vacancy-ordered double perovskite Cs2TeBr6, +1.5% uniaxial strain along [001], other dimensions held by HSE06 (remark: doubtful) => hole effective mass (harmonic mean over directions) 1.853 mₑ